Compound, Symmetry, Theory, Remark, Magnetic moment [μB/atom]
RbGd2AsS2, P-3m1, DFT (PBE), -, 0.00
Al4SiC4, P63mc, DFT (PBE), -, 0.00
AgF3, P6122, r2SCANh, -, 0.00
Ba2Co3O8, P-1, r2SCAN+U, the magnetic order is undecided, 0.23
HfO2, C2/c, hybrid DFT (HSE06), -, 0.00
KSiSb, P63mc, DFT (r2SCAN), -, 0.00
Ba2Ti3V2O9, P4/mmm, DFT (PBE), -, 0.00
Tl2BiInS4, C2/c, r2SCAN+rVV10, -, 0.00
Na2CdSe2, Cc, hybrid DFT (HSE06), -, 0.00
PdGeF6, R-3, hybrid DFT (HSE06), -, 0.00
Mg3OsH6, P63/mmc, DFT (r2SCAN), -, 0.00
Mn4Pd5Sn4, P-43m, DFT (r2SCAN), -, 1.26